First-principles data

| compound | system | functional | remark | result |
|---|---|---|---|---|
| Cl-terminated Si(100)-(2×1) (initially one Cl per dimer atom) with 6.8 Cl atoms per nm² replaced by F | recoil ejection of SiF from the surface, 8.553 eV center-of-mass recoil of SiF along the outward normal, with its Si atom 1.51 Å below the highest atom and 3 Si-Si bonds to the substrate, cell area 1.18 nm², T = 0 K, one trajectory | r2SCAN molecular dynamics | - | ΔE_pot(t = 8.97 fs) 0.99 eV; ΔE_pot(t = 18.76 fs) 2.93 eV; ΔE_pot(t = 30.52 fs) 4.58 eV; ΔE_pot(t = 45.05 fs) 5.27 eV; ΔE_pot(t = 60.56 fs) 5.59 eV; ΔE_pot(t = 79.95 fs) 6.03 eV |
| clean W(100) | one impact of a neutral 15 eV He atom, target at 0 K, bombarded at normal incidence, line of incidence 1.87 and 1.94 Å from two W atoms in the top surface plane, depth zero at the highest host atom, negative on the vacuum side | r2SCAN molecular dynamics | one trajectory, not a mean | ΔE_pot(t = 0.5 fs) 0.09 eV; ΔE_pot(t = 2.9 fs) 0.29 eV; ΔE_pot(t = 5.4 fs) 0.82 eV; ΔE_pot(t = 7.9 fs) 1.94 eV; ΔE_pot(t = 10.6 fs) 3.90 eV; ΔE_pot(t = 13.6 fs) 9.36 eV |
| α-cristobalite SiO2(101) with 4.9 single silanols per nm², then modified (added HCl: 3.7 per nm²) | recoil ejection of HCl from the surface, kick along the outward normal to the group HCl as a whole, which has no covalent bonds to the surface and whose Cl is outermost, 1.63 nm² cell at 0 K, one trajectory after a recoil of 0.7592 eV | r2SCAN molecular dynamics | - | ΔE_pot(t = 26.8 fs) 0.08 eV; ΔE_pot(t = 55.3 fs) 0.21 eV; ΔE_pot(t = 86.8 fs) 0.31 eV; ΔE_pot(t = 124.3 fs) 0.38 eV; ΔE_pot(t = 169.3 fs) 0.42 eV; ΔE_pot(t = 221.8 fs) 0.44 eV |
| clean Pt(111) | one impact of a neutral 14.3 eV Xe atom, approach at 45° from perpendicular, extrapolated incoming path passing two first-layer Pt atoms at 1.40 and 1.12 Å, target temperature 0 K, depth increasing inward from the highest host atom | r2SCAN molecular dynamics | one trajectory, not a mean | ΔE_pot(t = 89.9 fs) 5.02 eV; ΔE_pot(t = 93.6 fs) 5.41 eV; ΔE_pot(t = 130.5 fs) 4.16 eV; ΔE_pot(t = 171.8 fs) 3.70 eV; ΔE_pot(t = 232.2 fs) 4.56 eV; ΔE_pot(t = 272.6 fs) 3.96 eV |